r²SCAN+rVV10 with HSE06 band edges predicts that marcasite-type CuSe2(010)/orthorhombic Rb2ZnCl4(010) (remark: this method failed a lab check: a barrier's change between two metals on one substrate) has a Schottky barrier height for electrons of 3.07 eV and a Schottky barrier height for holes of 2.89 eV.
r²SCAN+rVV10 gives a trigonal MgAl2C2(10-11)/orthorhombic LaFeO3(001) junction, lattice match 2 a work of separation of 1.86 J/m², a shortest nearest-neighbor distance across the interface of 1.77 angstrom and an interface dipole potential of -0.482 eV.
r²SCAN+rVV10 predicts that a trigonal HfTe2(0001)/α-Ti3SiC2(0001) junction has a work of separation of 1.81 J/m², a shortest nearest-neighbor distance across the interface of 2.69 angstrom and a work function of HfTe2 minus that of Ti3SiC2 of 0.117 eV.
r²SCAN+rVV10 predicts that a cubic ScPt(110)/tetragonal Ba2SnO4(001) junction has a shortest nearest-neighbor distance across the interface of 2.05 angstrom and an interface dipole potential of 2.84 eV.
HSE06+SOC predicts that Ge0.5625Si0.4375/Ge0.09375Si0.90625, strained to Si0.5Ge0.5 (001) has an electron barrier from Ge0.5625Si0.4375 into Ge0.09375Si0.90625 of -0.430 eV, a hole barrier from Ge0.5625Si0.4375 into Ge0.09375Si0.90625 of 0.284 eV, a calculated bandgap of Ge0.5625Si0.4375 of 0.966 eV and a calculated bandgap of Ge0.09375Si0.90625 of 0.819 eV.
r²SCAN+rVV10 with HSE06 band edges gives hexagonal BeO(10-10) on cation-ordered rock-salt Li3NbO4(100) a hole barrier from BeO into Li3NbO4 of -0.148 eV and an electron barrier from Li3NbO4 into BeO of 3.96 eV.
HSE06 with r²SCAN's spin-orbit shift predicts that InOBr on CdI2 has a calculated bandgap of CdI2 of 3.12 eV and a calculated bandgap of InOBr of 3.65 eV.
r²SCAN+rVV10 predicts that Fm-3m Al(110) on P2/c LuTaO4(010) has a shortest nearest-neighbor distance across the interface of 1.87 angstrom and an interface dipole potential of 0.581 eV.
r²SCAN+rVV10 with HSE06 band edges predicts that tetragonal PbTiO3(100) on tetragonal Pb2ZrTiO6(110) [perovskite (100)] has a hole barrier from PbTiO3 into Pb2ZrTiO6 of 0.0933 eV.
r²SCAN+rVV10 gives a hexagonal Hf(10-11)/cubic TiN(100) junction, lattice match 2 a work of separation of 3.46 J/m², a shortest nearest-neighbor distance across the interface of 2.18 angstrom and a work function of Hf minus that of TiN of 1.29 eV.
r2SCAN meta-GGA gives a Zn3Ti/HfO2 stack (remark: a learned potential made the glass) a vacuum work function of the electrode cleaved from the insulator of 3.84 eV and an unrelaxed interfacial separation energy per unit area of 1.56 J/m².
r²SCAN+rVV10 predicts that Pnma CuSbS2(001) on I4/mmm K2HgO2(001) has a work of separation of 0.401 J/m², a shortest nearest-neighbor distance across the interface of 1.98 angstrom and an interface dipole potential of 2.09 eV.
r²SCAN+rVV10 with HSE06 band edges gives cubic CdTe(110) on rhombohedral Ba3As2O8(01-12) a hole barrier from CdTe into Ba3As2O8 of 2.62 eV and an electron barrier from Ba3As2O8 into CdTe of -2.36 eV.
r²SCAN+rVV10 with HSE06 band edges gives rhombohedral RbLuSe2(10-11) on tetragonal CuGaSe2(110) a hole barrier from RbLuSe2 into CuGaSe2 of 0.580 eV and an electron barrier from CuGaSe2 into RbLuSe2 of 1.87 eV.
r²SCAN+rVV10 gives the (001) surface of stannite Cu2HgSiTe4 (I-42m) an ionization potential of 4.77 eV.
r²SCAN+rVV10 with HSE06 band edges predicts that CaCu5-type YCo5(10-10)/rhombohedral CaPdF6(01-12) (remark: this method failed a lab check: a barrier's change between two metals on one substrate) has a Schottky barrier height for electrons of 1.06 eV and a Schottky barrier height for holes of 3.38 eV.
r²SCAN+rVV10 with HSE06 band edges predicts that rhombohedral Al2O3(01-12) on zircon-type NbBO4(110) has a hole barrier from Al2O3 into NbBO4 of -0.347 eV and an electron barrier from NbBO4 into Al2O3 of 3.55 eV.
r²SCAN+rVV10 with HSE06 band edges predicts that orthorhombic BaMgF4(010) on zircon-type CaCrO4(101) has a hole barrier from BaMgF4 into CaCrO4 of -2.06 eV and an electron barrier from CaCrO4 into BaMgF4 of 3.84 eV.
HSE06+SOC predicts that InSb0.4375P0.5625/In0.125Al0.5625Ga0.3125Sb, strained to In0.125Al0.875Sb (001) has an electron barrier from InSb0.4375P0.5625 into In0.125Al0.5625Ga0.3125Sb of 0.897 eV, a hole barrier from InSb0.4375P0.5625 into In0.125Al0.5625Ga0.3125Sb of -0.154 eV, a calculated bandgap of InSb0.4375P0.5625 of 0.455 eV and a calculated bandgap of In0.125Al0.5625Ga0.3125Sb of 1.20 eV.
r²SCAN+rVV10 with HSE06 band edges predicts that body-centered tetragonal In(110)/aragonite-type NdBO3(101), lattice match 2 (remark: this method failed a lab check: a barrier's change between two metals on one substrate; 4f levels left out) has a Schottky barrier height for electrons of 2.57 eV and a Schottky barrier height for holes of 3.86 eV.
r²SCAN+rVV10 gives a tetragonal PbTiO3(100)/monoclinic XeF3(010) junction a work of separation of 1.07 J/m², a shortest nearest-neighbor distance across the interface of 1.82 angstrom and an interface dipole potential of -0.338 eV.
HSE06+SOC predicts that In0.1875Ga0.8125P/Al0.0625Ga0.9375As on GaAs(110) has an electron barrier from In0.1875Ga0.8125P into Al0.0625Ga0.9375As of -0.184 eV, a hole barrier from In0.1875Ga0.8125P into Al0.0625Ga0.9375As of -0.350 eV, a calculated bandgap of In0.1875Ga0.8125P of 1.91 eV and a calculated bandgap of Al0.0625Ga0.9375As of 1.38 eV.
HSE06+SOC gives CdS0.375Se0.625/Hg0.375Mg0.625S0.6875Te0.3125 on InP(001) an electron barrier from CdS0.375Se0.625 into Hg0.375Mg0.625S0.6875Te0.3125 of 0.256 eV, a hole barrier from CdS0.375Se0.625 into Hg0.375Mg0.625S0.6875Te0.3125 of -0.413 eV, a calculated bandgap of CdS0.375Se0.625 of 1.55 eV and a calculated bandgap of Hg0.375Mg0.625S0.6875Te0.3125 of 1.39 eV.
r²SCAN+rVV10 predicts that a marcasite-type OsSb2(010)/hexagonal MoTe2(0001) junction, lattice match 2 has a work of separation of 0.403 J/m², a shortest nearest-neighbor distance across the interface of 3.48 angstrom and an interface dipole potential of 0.148 eV.